Calculated properties

Formula	System	Functional	Remark	Result
amorphous 10:1:1 indium-gallium-zinc oxide	O atom (bonded to 3 In; 3.23 Å from the defect) at an O vacancy holding one H (charge -1; as H on metal; the missing O was bonded to 3 In; nearest metals In at 2.1 Å, In at 2.2 Å, In at 2.3 Å, In at 2.6 Å and In at 3.6 Å)	r²SCAN	not checked against measurements; a learned potential made the glass; it may ionize in a larger cell; metals trap two of the electrons, and in HSE06 such forms are almost never as stable as charge +1; without the cell's charged background, about 0.2 eV higher per unit of positive charge; with the core hole its sign may differ	initial-state O 1s core-level binding energy shift relative to the O average in the defect-free film -0.10 eV; initial-state O 1s core-level binding energy shift relative to the same atom in the defect-free structure 0.30 eV
low-density amorphous InGaZnO4 (4.75 g/cm³)	O atom (bonded to 2 In and 1 Zn; 3.95 Å from the defect) at interstitial H (charge -1; as a hydroxyl; nearest metals Ga at 2.4 Å, Zn at 2.7 Å, In at 2.7 Å, In at 2.9 Å and Ga at 2.9 Å)	r²SCAN	not checked against measurements; a learned potential made the glass; it may ionize in a larger cell; metals trap two of the electrons, and in HSE06 such forms are almost never as stable as charge +1; without the cell's charged background, about 0.2 eV higher per unit of positive charge; with the core hole its sign may differ	initial-state O 1s core-level binding energy shift relative to the O average in the defect-free film -0.94 eV; initial-state O 1s core-level binding energy shift relative to the same atom in the defect-free structure 0.03 eV
amorphous 1:1:2 indium-gallium-zinc oxide	O atom (bonded to 1 In, 1 Ga and 1 Zn; 2.72 Å from the defect) at an O vacancy holding two H (charge 0; as two H on metals; the missing O was bonded to 1 In, 1 Ga and 2 Zn; nearest metals In at 1.9 Å, Zn at 2.4 Å, Zn at 2.4 Å, Ga at 2.7 Å and Zn at 3.4 Å)	r²SCAN	not checked against measurements; a learned potential made the glass; includes a lasting rearrangement of the glass; with the core hole its sign may differ	initial-state O 1s core-level binding energy shift relative to the O average in the defect-free film -0.17 eV; initial-state O 1s core-level binding energy shift relative to the same atom in the defect-free structure 0.08 eV
amorphous In-Ga-Zn oxide (In:Ga:Zn = 5:1:3)	O atom (bonded to 2 In and 2 Zn; 3.59 Å from the defect) (the lower in shift of 2 such) at interstitial H (charge +1; as a hydroxyl; nearest metals Zn at 2.6 Å, In at 2.8 Å, Zn at 2.8 Å, In at 2.9 Å and Ga at 3.0 Å)	r²SCAN	not checked against measurements; a learned potential made the glass; includes a lasting rearrangement of the glass; without the cell's charged background, about 0.2 eV higher per unit of positive charge; with the core hole its sign may differ	initial-state O 1s core-level binding energy shift relative to the O average in the defect-free film -0.01 eV; initial-state O 1s core-level binding energy shift relative to the same atom in the defect-free structure 0.24 eV
amorphous 4:2:3 indium-gallium-zinc oxide	O atom (bonded to 3 In and 1 Zn; 2.90 Å from the defect) at interstitial H (charge -1; as H on metal; nearest metals Zn at 1.7 Å, Zn at 1.8 Å, In at 2.4 Å, In at 3.2 Å and Ga at 3.2 Å)	r²SCAN	not checked against measurements; a learned potential made the glass; usually not the lowest form at this charge; includes a lasting rearrangement of the glass; without the cell's charged background, about 0.2 eV higher per unit of positive charge; with the core hole its sign may differ	initial-state O 1s core-level binding energy shift relative to the O average in the defect-free film -0.39 eV; initial-state O 1s core-level binding energy shift relative to the same atom in the defect-free structure -0.16 eV
indium gallium oxide (amorphous, 1 In per 2 Ga)	O atom (bonded to 1 In and 2 Ga; 3.42 Å from the defect) at interstitial H (charge +1; as a hydroxyl; nearest metals Ga at 2.4 Å, In at 2.5 Å, Ga at 2.6 Å, In at 2.7 Å and Ga at 2.8 Å)	r²SCAN	not checked against measurements; a learned potential made the glass; without the cell's charged background, about 0.2 eV higher per unit of positive charge; with the core hole its sign may differ	initial-state O 1s core-level binding energy shift relative to the O average in the defect-free film -0.10 eV; initial-state O 1s core-level binding energy shift relative to the same atom in the defect-free structure 0.06 eV
amorphous In-Zn oxide (In:Zn = 5:1)	O atom (bonded to 4 In; to 3 In without the defect; 2.31 Å from the defect) at an O vacancy (charge +2; the missing O was bonded to 4 In; nearest metals In at 2.1 Å, In at 2.2 Å, In at 2.3 Å, In at 2.3 Å and In at 3.4 Å)	r²SCAN	not checked against measurements; a learned potential made the glass; includes a lasting rearrangement of the glass; without the cell's charged background, about 0.2 eV higher per unit of positive charge; with the core hole its sign may differ	initial-state O 1s core-level binding energy shift relative to the O average in the defect-free film 0.53 eV; initial-state O 1s core-level binding energy shift relative to the same atom in the defect-free structure 0.40 eV
amorphous 2:1:1 indium-gallium-zinc oxide	O atom (bonded to 3 In and 1 Ga; 3.62 Å from the defect) at an O vacancy (charge +2; the missing O was bonded to 2 In and 2 Zn; nearest metals Zn at 2.2 Å, Zn at 2.4 Å, In at 2.5 Å, In at 2.7 Å and Ga at 2.9 Å)	r²SCAN	not checked against measurements; a learned potential made the glass; includes a lasting rearrangement of the glass; without the cell's charged background, about 0.2 eV higher per unit of positive charge; with the core hole its sign may differ	initial-state O 1s core-level binding energy shift relative to the O average in the defect-free film 0.38 eV; initial-state O 1s core-level binding energy shift relative to the same atom in the defect-free structure -0.02 eV
amorphous 3:1:2 indium-gallium-zinc oxide	O atom (neighbours Zn at 1.98 Å (which has 4 O), Zn at 2.08 Å (4 O), In at 2.14 Å (6 O), In at 2.16 Å (6 O)), defect-free, melt-quenched sample 6	r²SCAN	not checked against measurements; a learned potential made the glass	initial-state O 1s core-level binding energy shift relative to the O average in the defect-free film -0.04 eV
gallium zinc oxide (amorphous, 2 Ga per 1 Zn)	O atom (bonded to 2 Ga and 1 Zn; 2.63 Å from the defect) at an O vacancy holding one H (charge -1; as H on metal; the missing O was bonded to 3 Ga; nearest metals Ga at 1.8 Å, Ga at 2.4 Å, Ga at 2.5 Å, Ga at 2.6 Å and Zn at 3.0 Å)	r²SCAN	not checked against measurements; a learned potential made the glass; metals trap two of the electrons, and in HSE06 such forms are almost never as stable as charge +1; without the cell's charged background, about 0.2 eV higher per unit of positive charge; with the core hole its sign may differ	initial-state O 1s core-level binding energy shift relative to the O average in the defect-free film -1.14 eV; initial-state O 1s core-level binding energy shift relative to the same atom in the defect-free structure -0.20 eV
amorphous 3:1:1 indium-gallium-zinc oxide	O atom (bonded to 2 In and 2 Ga; 3.02 Å from the defect) at an O vacancy holding one H (charge -1; as H on metal; the missing O was bonded to 2 In and 2 Zn; nearest metals Ga at 1.6 Å, In at 1.6 Å, Zn at 2.1 Å, Ga at 3.2 Å and Zn at 3.4 Å)	r²SCAN	not checked against measurements; a learned potential made the glass; it may ionize in a larger cell; metals trap two of the electrons, and in HSE06 such forms are almost never as stable as charge +1; without the cell's charged background, about 0.2 eV higher per unit of positive charge; with the core hole its sign may differ	initial-state O 1s core-level binding energy shift relative to the O average in the defect-free film 0.40 eV; initial-state O 1s core-level binding energy shift relative to the same atom in the defect-free structure 0.04 eV
amorphous In-Ga oxide (In:Ga = 3:1)	O atom (neighbours Ga at 1.84 Å (which has 4 O), In at 2.11 Å (5 O), In at 2.21 Å (6 O); 2.57 Å from the defect) at an O vacancy (charge 0; the missing O was bonded to 2 In and 2 Ga; nearest metals Ga at 1.8 Å, In at 1.9 Å, Ga at 2.2 Å, In at 2.7 Å and Ga at 3.3 Å)	r²SCAN	not checked against measurements; a learned potential made the glass; it may ionize in a larger cell; with the core hole its sign may differ	initial-state O 1s core-level binding energy shift relative to the O average in the defect-free film 0.21 eV; initial-state O 1s core-level binding energy shift relative to the same atom in the defect-free structure 0.37 eV
amorphous 1:3:6 indium-gallium-zinc oxide	O atom (bonded to 1 In and 3 Zn; 3.89 Å from the defect) at interstitial H (charge -1; as a hydroxyl; nearest metals Zn at 2.4 Å, Ga at 2.4 Å, Zn at 2.6 Å, Ga at 2.9 Å and Zn at 3.2 Å)	r²SCAN	not checked against measurements; a learned potential made the glass; it may ionize in a larger cell; metals trap two of the electrons, and in HSE06 such forms are almost never as stable as charge +1; without the cell's charged background, about 0.2 eV higher per unit of positive charge; with the core hole its sign may differ	initial-state O 1s core-level binding energy shift relative to the O average in the defect-free film -0.38 eV; initial-state O 1s core-level binding energy shift relative to the same atom in the defect-free structure -0.11 eV
indium gallium oxide (amorphous, 1 In per 1 Ga)	O atom (bonded to 1 In and 2 Ga; 2.55 Å from the defect) at interstitial H (charge -1; as H on metal; nearest metals Ga at 1.7 Å, In at 2.0 Å, Ga at 2.7 Å, In at 3.3 Å and In at 3.3 Å)	r²SCAN	not checked against measurements; a learned potential made the glass; usually not the lowest form at this charge; without the cell's charged background, about 0.2 eV higher per unit of positive charge; with the core hole its sign may differ	initial-state O 1s core-level binding energy shift relative to the O average in the defect-free film 0.04 eV; initial-state O 1s core-level binding energy shift relative to the same atom in the defect-free structure -0.51 eV
In2O3 with an amorphous structure	O atom (bonded to 3 In; 3.06 Å from the defect) at an O vacancy (charge 0; the missing O was bonded to 3 In; nearest metals In at 1.5 Å, In at 2.0 Å, In at 2.3 Å, In at 3.4 Å and In at 3.6 Å)	r²SCAN	not checked against measurements; a learned potential made the glass; it may ionize in a larger cell; with the core hole its sign may differ	initial-state O 1s core-level binding energy shift relative to the O average in the defect-free film -0.01 eV; initial-state O 1s core-level binding energy shift relative to the same atom in the defect-free structure -0.05 eV
indium zinc oxide (amorphous, 1 In per 3 Zn)	O atom (bonded to 1 In and 3 Zn; 3.77 Å from the defect) at an O vacancy holding one H (charge -1; as H on metal; the missing O was bonded to 1 In and 3 Zn; nearest metals Zn at 1.5 Å, Zn at 1.8 Å, In at 2.0 Å, Zn at 2.5 Å and Zn at 3.1 Å)	r²SCAN	not checked against measurements; a learned potential made the glass; it may ionize in a larger cell; metals trap two of the electrons, and in HSE06 such forms are almost never as stable as charge +1; without the cell's charged background, about 0.2 eV higher per unit of positive charge; with the core hole its sign may differ	initial-state O 1s core-level binding energy shift relative to the O average in the defect-free film -0.16 eV; initial-state O 1s core-level binding energy shift relative to the same atom in the defect-free structure -0.15 eV